{"compound": "ZnBr2", "system": "freestanding sheet", "method": "HSE06@PBE", "calculated energy gap [eV]": 4.74}
{"compound": "Ti5MoRh4", "space_group": "P4/mmm", "method": "PBEsol+DMFT", "calculated energy gap [eV]": 0.00}